TaWCo6 (P-6m2, no. 187), -0.75% biaxial strain in the (11-20) plane; PET-OMat-S (machine-learned potential); volume: 11.6 Å3/atom
TaNb5P6 (Cm); PET-MAD-S 1.6 (machine-learned potential); volume: 15.9 Å3/atom